Calculated properties

When Ba9Pb16Zr6Ti2O25Se2S14 (space group Fmm2) (gap: HSE06, wavelength: 325, period: 89, width: 27, height: 134) is calculated with Meep, on r2SCAN with the gap of HSE06, the wire-grid extinction ratio at 325 nm is 30.3 dB and the wire-grid transmittance at 325 nm is 64 %.